HSE run on CaMgTi2O6 (space group P42/nmc) finished: calculated energy band gap = 3.90 eV
HSE run on thorium titanate (space group C2/m) finished: calculated energy band gap = 4.72 eV
HSE run on GeSe3 (space group P21/m) finished: calculated energy band gap = 0.35 eV; vs measured: GeSe3 (amorphous): optical gap = 2.04 eV (film, evaporated, as-deposited, Tauc plot)
r²SCAN+U run on TiCo15Ba16O48 (space group P-1) finished: calculated energy band gap = 1.59 eV